DFT results

SrCaTiO<sub>4</sub> (space group I4mm, No. 107) was studied in DFT-PBE, where its lattice parameter a equals 3.888 Å, its lattice constant c equals 12.32 Å, its density equals 4.273 g cm⁻³, its nearest-neighbor distance averaged over all atoms equals 2.078 Å, its shortest bond length from Sr to its first coordination sphere equals 2.388 Å and its d<sub>max</sub> from Sr to its first coordination shell equals 2.759 Å.